Simulation summary

When HF-mediated Al–P bond scission in the AlP model cluster Al(OH)2(H2O)-PH2 in water (3 additional explicit water molecules, 1 M etchant, pathway in which the metal first binds the incoming group) is calculated with ωB97M-V/C-PCM//B3LYP-D4 (remark: this method missed its lab check; includes the metal's uptake of water; the metal may hold too few waters), the Gibbs energy of the reactant complex relative to the separated reactants (25 °C) is -24.4 kJ/mol, the Gibbs energy of the first transition state relative to the separated reactants (Al-F forms and 3 H transfers, 25 °C) is 8.5 kJ/mol, the Gibbs energy of the first intermediate relative to the separated reactants (with the bond whole and a new group other than water on the metal, 25 °C) is -60.1 kJ/mol, the Gibbs energy of the second transition state relative to the separated reactants (H transfer, 25 °C) is -18.8 kJ/mol, the Gibbs energy of the second intermediate relative to the separated reactants (with the bond whole and a new group other than water on the metal, 25 °C) is -107.3 kJ/mol and the Gibbs energy of the product complex relative to the separated reactants (25 °C) is -131.6 kJ/mol.
We ran ωB97M-V/C-PCM//B3LYP-D4 on the wet-etch step in which aqueous HF2⁻ breaks the Si-Ge bond of the SiGe cluster model SiH2(GeH3)-GeH3 (associative pathway, 4 additional explicit waters, etchant concentration 1 mol/L) (remark: this method missed its lab check) and found that its Gibbs energy of the reactant complex relative to the separated reactants (25 °C) is 41.8 kJ/mol, its Gibbs energy of the first transition state relative to the separated reactants (Si-F forms and 2 H transfers, 25 °C) is 68.1 kJ/mol, its Gibbs energy of the first intermediate relative to the separated reactants (adduct, 25 °C) is 47.9 kJ/mol, its Gibbs energy of the second intermediate relative to the separated reactants (with the bond broken and a new group on the center, 25 °C) is 75.5 kJ/mol, its Gibbs energy of the third transition state relative to the separated reactants (Si-F forms and 2 H transfers, 25 °C) is 83.2 kJ/mol and its Gibbs energy of the third intermediate relative to the separated reactants (with the bond broken and a new group on the center, 25 °C) is 67.5 kJ/mol.
We ran ωB97M-V/SMD//B3LYP-D4 on the reaction of neutral HF with SiF3-C6H5 in water that breaks the Si-C bond (cluster model of an as-made or post-plasma low-k film) (associative pathway, 3 additional explicit waters, etchant concentration 1 mol/L) (remark: this method missed its lab check) and found that its Gibbs energy of the reactant complex relative to the separated reactants (25 °C) is 22.4 kJ/mol, its Gibbs energy of the first transition state relative to the separated reactants (Si-F forms and H transfer, 25 °C) is 32.1 kJ/mol, its Gibbs energy of the intermediate relative to the separated reactants (adduct, 25 °C) is 8.7 kJ/mol, its Gibbs energy of the second transition state relative to the separated reactants (Si-C breaks and 2 H transfers, 25 °C) is 111.1 kJ/mol and its Gibbs energy of the product complex relative to the separated reactants (25 °C) is -89.7 kJ/mol.
When the HF2⁻-mediated breaking of the Si–H bond of SiH(NH2)2–H in water (cluster model for H-rich nitride or polysilazane) (associative pathway, 3 additional explicit waters, etchant concentration 1 mol/L) is calculated with LC-ωPBE-D3(BJ)/SMD//B3LYP-D4 (remark: this method missed its lab check), the Gibbs energy of the reactant complex relative to the separated reactants (25 °C) is 25.7 kJ/mol, the Gibbs energy of the first transition state relative to the separated reactants (Si-F forms, 25 °C) is 30.9 kJ/mol, the Gibbs energy of the first intermediate relative to the separated reactants (adduct, 25 °C) is -22.7 kJ/mol, the Gibbs energy of the second transition state relative to the separated reactants (Si-O forms and 2 H transfers, 25 °C) is 36.8 kJ/mol, the Gibbs energy of the second intermediate relative to the separated reactants (adduct, 25 °C) is -44.2 kJ/mol and the Gibbs energy of the third transition state relative to the separated reactants (Si-H breaks, 25 °C) is 46.1 kJ/mol.
We ran ωB97M-V/SMD//B3LYP-D4 on the aqueous cleavage of the Si-O bond of Si(CH=CH2)(CH3)2-OSiH3 (a cluster model of a silylated oxide or low-k film) by HF (associative pathway, 3 additional explicit waters, etchant concentration 1 mol/L) (remark: this method missed its lab check) and found that its Gibbs energy of the reactant complex relative to the separated reactants (25 °C) is 26.1 kJ/mol, its Gibbs energy of the first transition state relative to the separated reactants (Si-F forms and 2 H transfers, 25 °C) is 98.5 kJ/mol, its Gibbs energy of the intermediate relative to the separated reactants (adduct, 25 °C) is 95.5 kJ/mol and its Gibbs energy of the product complex relative to the separated reactants (25 °C) is 15.6 kJ/mol.
We ran ωB97M-V/C-PCM//B3LYP-D4 on the aqueous cleavage of the Si-O bond of Si(OH)3-OAl(OH)3⁻ (a cluster model of a silicate of Al) by water (helped by H3PO4) (associative pathway, 3 additional explicit waters, etchant concentration 1 mol/L) (remark: this method missed its lab check; includes the metal's uptake of water; the metal may hold too few waters; forms with a further bridge, which can be much lower, were left out) and found that its Gibbs energy of the reactant complex relative to the separated reactants (25 °C) is -11.4 kJ/mol, its Gibbs energy of the second intermediate relative to the separated reactants (adduct, 25 °C) is 45.9 kJ/mol and its Gibbs energy of the product complex relative to the separated reactants (25 °C) is 2.7 kJ/mol.
We ran r2SCAN-D4/SMD//B3LYP-D4 on HCl-mediated Sn–O bond scission in the SnO model cluster Sn(OH)-OSnOH in water (microsolvated by 3 additional H2O, c(preassociated etchant) = 1 mol/L, entering ligand first adds to the metal center) (remark: this method missed its lab check; includes the metal's uptake of water; the metal may hold too few waters; forms with a further bridge, which can be much lower, were left out) and found that its Gibbs energy of the reactant complex relative to the separated reactants (25 °C) is -122.7 kJ/mol, its Gibbs energy of the first transition state relative to the separated reactants (Sn-Cl forms, Sn-O breaks and H transfer, 25 °C) is -120.5 kJ/mol, its Gibbs energy of the intermediate relative to the separated reactants (with the bond whole and a new group other than water on the metal, 25 °C) is -127.1 kJ/mol and its Gibbs energy of the product complex relative to the separated reactants (25 °C) is -116.7 kJ/mol.
We ran ωB97M-V/C-PCM//B3LYP-D4 on the aqueous oxidation of the Si-Si bond of Si(OH)-Si at a corner of a ten-atom cage cut from silicon and capped with H, as on a (111) face (a cluster model of silicon) by peracetic acid with HF (stepwise oxidation by 1 molar preassociated etchant with 3 added explicit waters) (remark: this method missed its lab check) and found that its Gibbs energy of the reactant complex relative to the separated reactants (25 °C) is 16.2 kJ/mol, its Gibbs energy of the first transition state relative to the separated reactants (Si-O forms and 2 H transfers, 25 °C) is 88.2 kJ/mol, its Gibbs energy of the intermediate relative to the separated reactants (adduct, 25 °C) is 75.3 kJ/mol, its Gibbs energy of the second transition state relative to the separated reactants (Si-O forms, Si-Si breaks and O-O breaks, 25 °C) is 93.1 kJ/mol and its Gibbs energy of the product complex relative to the separated reactants (25 °C) is -484.8 kJ/mol.
When the Si etch reaction in which OH⁻(aq) accompanied by N(CH3)4⁺(aq) cleaves the Si-Si bond of the model cluster Si(SiH3)3-SiH3 (reactants plus 3 explicit H2O, preformed etchant complex conc. 1 M, associative mechanism) is calculated with PBE0-D3(BJ)/SMD//B3LYP-D4 (remark: this method missed its lab check), the Gibbs energy of the reactant complex relative to the separated reactants (25 °C) is 28.1 kJ/mol, the Gibbs energy of the first transition state relative to the separated reactants (Si-O forms, 25 °C) is 53.9 kJ/mol, the Gibbs energy of the first intermediate relative to the separated reactants (adduct, 25 °C) is 44.3 kJ/mol, the Gibbs energy of the second transition state relative to the separated reactants (Si-Si breaks, 25 °C) is 64.2 kJ/mol, the Gibbs energy of the second intermediate relative to the separated reactants (with the bond broken and a new group on the center, 25 °C) is 54.7 kJ/mol and the Gibbs energy of the third transition state relative to the separated reactants (H transfer, 25 °C) is 52.4 kJ/mol.
We ran LC-ωPBE-D3(BJ)/SMD//B3LYP-D4 on the aqueous-phase hydrolysis of the Sc-N linkage by H3O⁺ in the Sc(OH)F(H2O)-NHSc(OH)2(H2O) cluster representing ScN (hydrolysis reaction, 3 additional explicit waters, etchant concentration 1 mol/L) (remark: this method missed its lab check; includes the metal's uptake of water; the metal may hold too few waters; forms with a further bridge, which can be much lower, were left out) and found that its Gibbs energy of the reactant complex relative to the separated reactants (25 °C) is -119.1 kJ/mol, its Gibbs energy of the transition state relative to the separated reactants (Sc-N breaks and H transfer, 25 °C) is -64.0 kJ/mol and its Gibbs energy of the product complex relative to the separated reactants (25 °C) is -175.3 kJ/mol.
We ran r2SCAN-D4/SMD//B3LYP-D4 on the aqueous-phase hydrolysis of the Mo-O linkage by H3O⁺ in the MoO2(OH)-OMoO2OH cluster representing MoO3 (+1 explicit H2O, [etchant] = 1 M, hydrolytic route) (remark: this method missed its lab check; includes the metal's uptake of water; the metal may hold too few waters; with so few waters the separated reactants lie too high, so the etchant seems too reactive; forms with a further bridge, which can be much lower, were left out) and found that its Gibbs energy of the reactant complex relative to the separated reactants (25 °C) is 20.9 kJ/mol and its Gibbs energy of the product complex relative to the separated reactants (25 °C) is 52.8 kJ/mol.
We ran r2SCAN-D4/SMD//B3LYP-D4 on the aqueous cleavage of the Ti-O bond of Ti(OH)3-OSi(OH)3 (a cluster model of a silicate of Ti) by acid hydrolysis with H3O⁺ (3 further explicit waters, etchant at 1 mol/L, hydrolysis) (remark: this method missed its lab check; includes the metal's uptake of water; the metal may hold too few waters; forms with a further bridge, which can be much lower, were left out) and found that its Gibbs energy of the reactant complex relative to the separated reactants (25 °C) is 2.9 kJ/mol, its Gibbs energy of the transition state relative to the separated reactants (Ti-O breaks, 25 °C) is 31.6 kJ/mol and its Gibbs energy of the product complex relative to the separated reactants (25 °C) is 20.6 kJ/mol.